{"compound": "NaPbSnSbO6", "space_group": "#146", "method": "r²SCAN+rVV10", "total magnetic moment per atom [Bohr magnetons per atom]": 0.00}
{"compound": "InSiAsSe", "space_group": "#160", "method": "r²SCAN+rVV10", "calculated Eg [eV]": 0.78}
{"compound": "Li2Ti2O3", "space_group": "#166", "method": "r2SCAN", "G-modulus [GPa]": 128, "Young's modulus E [GPa]": 303}
{"compound": "Sn5PoTe4", "space_group": "#160", "method": "HSE06", "n-type Fermi surface complexity factor Nv*K* from HSE06": 3.7, "me* (HSE06, lightest direction) [m₀]": 0.08, "HSE06 conduction-band effective mass in the heavy-mass direction [m₀]": 0.11, "smallest HSE06-calculated vertical energy difference between the electron band and the next band near the CB edge [eV]": 0.37, "assured Fermi surface complexity factor for electrons from HSE06": 3.7, "assured HSE06 electron DOS effective mass [m₀]": 0.23}
{"compound": "LiTmMgS3", "space_group": "#44", "method": "HSE06", "remark": "4f levels left out", "calculated minimum direct band gap [eV]": 3.37, "calculated Eg^SOC [eV]": 3.10}
{"compound": "Al2SiO4F2", "space_group": "#136", "method": "r2SCAN", "density ρ [g/cm3]": 3.92, "signed distance to the hull of all other phases (positive above) [meV atom⁻¹]": 219, "cohesive energy Ec [eV per atom]": 5.98, "experiment": "Al2SiO4F2 (topaz, Pnma): density 3.58 g/cm³"}
{"compound": "Ca4YIr", "space_group": "#87", "method": "r2SCAN", "ratio of the second-largest to the largest principal plasma energy": 0.90, "solar absorption efficiency of a flat surface [%]": 40, "light transmittance τv of a layer of thickness 10 nm under daylight illumination [%]": 51, "−Re(ε)/Im(ε) at a wavelength of 633 nm": 0.84, "reflectance (633 nm) [%]": 64, "difference in %R between polarizations (λ = 633 nm) [points]": 13}
{"compound": "Zn(NO2)F3", "space_group": "#176", "method": "HSE06", "calculated minimum direct band gap [eV]": 4.86}
{"compound": "SnGeTe2", "space_group": "Cm", "method": "r2SCAN", "cell volume per atom [A^3/atom]": 30.5}
{"compound": "LaBi2Te4I", "space_group": "#156", "system": "carriers: electrons", "method": "HSE06 with spin-orbit coupling where it matters, over all directions", "electron effective mass [m₀]": 0.24}
{"compound": "TmTa5B12", "space_group": "#71", "method": "r2SCAN", "cell volume per atom [A^3/atom]": 9.4}
{"compound": "Re8RuOs", "space_group": "#38", "system": "wavelength: 633, thickness: 10", "method": "r2SCAN", "b* value": -2, "C* (CIE L*C*h)": 2, "solar absorption efficiency of a flat surface [%]": 35, "light transmittance τv of a layer of thickness 10 nm under daylight illumination [%]": 18, "width of the hyperbolic energy window [eV]": 0.00, "difference in %R between polarizations (λ = 633 nm) [points]": 10}
{"compound": "NiBe3", "space_group": "#221", "method": "r2SCAN", "cell volume per atom [A^3/atom]": 8.4}
{"compound": "ZrVSn", "space_group": "#139", "method": "r2SCAN", "G-modulus [GPa]": 57.8, "Young's modulus E [GPa]": 147}
{"compound": "Y4As3Se", "space_group": "I4/mmm", "method": "r2SCAN", "r.m.s. velocity on the Fermi surface [10⁵ m/s]": 8.11}
{"compound": "Na2Pt3P", "space_group": "#166", "method": "r2SCAN", "density ρ [g/cm3]": 11.23, "signed distance to the hull of all other phases (positive above) [meV atom⁻¹]": 10, "cohesive energy Ec [eV per atom]": 4.34, "DOS at the Fermi level [per eV per atom]": 0.28}
{"compound": "Ga2GeS", "space_group": "#122", "method": "an optimally tuned hybrid with spin-orbit coupling", "calculated Eg [eV]": 1.60}
{"compound": "MnAu7", "space_group": "#225", "system": "double counting: fixed, bands: r2scan, kelvin: 600", "method": "r²SCAN+DMFT at 600 K with a fixed double counting", "relative change in ρ at one-tenth of the assumed scattering rate [%]": 42, "electronic thermal conductivity κe in the paramagnetic state at 600 K from DMFT [W m⁻¹ K⁻¹]": 37.1}
{"compound": "W2Si3As3S4", "space_group": "#174", "method": "r²SCAN+D4", "total magnetic moment per atom [Bohr magnetons per atom]": 0.00}
{"compound": "La4Sc3AlO12", "space_group": "#14", "method": "r2SCAN", "electronic contribution to the dielectric constant": 4.58, "lowest optical phonon frequency at Γ [cm⁻¹]": 65, "frequency of the highest optical mode at the Γ point (LO–TO splitting included) [cm⁻¹]": 713, "average polar-mode frequency ⟨ω⟩ [cm⁻¹]": 184}
{"compound": "NbVO4", "space_group": "#109", "method": "r2SCAN", "remark": "without LO-TO splitting", "highest-frequency Γ mode without LO–TO splitting [cm⁻¹]": 799}
{"compound": "K3TaNb2B6O18", "space_group": "#31", "method": "HSE06, on the structure from r²SCAN, of the electrons alone, at long wavelengths", "HSE06 birefringence": 0.012, "index of refraction calculated with HSE06": 1.724}
{"compound": "Ge4SiO4TeSe5", "space_group": "#20", "method": "r2SCAN", "cell volume per atom [A^3/atom]": 29.3}
{"compound": "Pb3MgS4", "space_group": "#217", "method": "r2SCAN", "E_f [eV per atom]": -0.86}